Formula & System & Method & Remark & Result \\
\hline
fluorinated In2O3(111) surface of the bixbyite phase at a F coverage of 3.4 nm⁻² & reaction In(CH3)3* → In vacancy + In(CH3)3(g) at a top In atom (originally bonded to 3 O and 3 F), 1.78 nm² slab cell & r²SCAN+rVV10 & not checked against measurements; a state may be metastable & desorption energy of the etch product 1.52 eV \\
clean Ru(0001) & reaction C5H9O2* → C5H9O* + O* at a full inhibitor layer of pivalic acid (bound by tBuCOOH → C5H9O2* + ½ H2; 3.8 per nm²), in-plane cell area 1.57 nm² & rev-vdW-DF2//r²SCAN+rVV10 & r2SCAN+rVV10 missed its lab check on layers' densities and losses; the products may lie far above their lowest places & reaction energy (to the adsorbed products) 0.44 eV \\